Computed values

Within PBE, a thin (010)-oriented layer of YScInN3 (thickness t ≈ 7 Å (ordered-cell indices)) is found to have a lattice constant a of 3.345 Å, a lattice constant b of 9.936 Å, a mean distance to the nearest neighbour of 2.297 Å and a height between the outermost atoms of 4.725 Å.
V2MnFe (P4/mmm) was studied in PBEsol, where its lattice constant a equals 2.839 Å, its lattice constant c equals 5.649 Å, its density equals 7.758 g/cm³, its mean distance to the nearest neighbour equals 2.450 Å and its shortest distance between two atoms equals 2.446 Å.
Within PBEsol, zinc-blende indium monoarsenide is found to have a lattice constant a of 6.092 Å, a density of 5.575 g/cm³, a mean distance to the nearest neighbour of 2.638 Å and a mean distance from In to its 4 nearest neighbours of 2.638 Å. In the lab, InAs (F-43m) shows a = 6.057 Å (300 K) and a density of 5.667 g/cm³ (cubic, 300 K).
CuInSnO4 (Imma) was studied in PBEsol, where its lattice constant a equals 6.037 Å, its lattice constant b equals 6.430 Å, its lattice constant c equals 9.158 Å, its density equals 6.747 g/cm³, its mean distance to the nearest neighbour equals 2.063 Å and its mean distance from In to its 6 nearest neighbours equals 2.186 Å.